DFT results

crystal; symmetry; theory; result
tetragonal AgAu6; P4/mmm; r2SCAN; "absorption cross section per unit volume of a small sphere in water from 400 to 700 nm 28 μm²/μm³; absorption cross section per unit volume of a small sphere in water from 700 to 1350 nm 2.5 μm²/μm³"
triclinic Cs3NiCl5; P-1; r²SCAN+U+rVV10 shifted to the HSE06 gap; "RI at 589 nm (31° from the c axis) 1.67; RI at 589 nm (along a) 1.67; principal refractive index at 589 nm (46° from b) 1.70"
rhombohedral Ca3Y5Se8; R-3m; r2SCAN; bulk modulus B0 71 GPa
monoclinic TlMnSnCl5; C2/c; r²SCAN+U+rVV10; CBM effective mass 1.20 m0
MnFeTe2; P-4m2; r2SCAN; "mean Mn spin magnetic moment including the spin polarization it induces 4.3 μB; mean Fe spin magnetic moment including the spin polarization it induces 3.55 μB"
K2TeCl6; P21/c; r²SCAN+rVV10 shifted to the HSE06 gap; "refractive index in the long-wavelength limit 1.98; electronic contribution to the dielectric constant 3.93; refractive index n (λ = 589 nm) 2.08; double refraction at long wavelengths 0.005; birefringence at 589 nm 0.002; V-number 12"
cubic AuCr4S8; F-43m; r2SCAN; "fractional change in magnetic moment per fractional change in volume 0.78; B 66.1 GPa"
Nb3Rh4Zn; Pmma; r2SCAN; "interband part of Im ε(ω) at a photon energy of 3 eV 22; interband part of Im ε(ω) at a photon energy of 5 eV 13"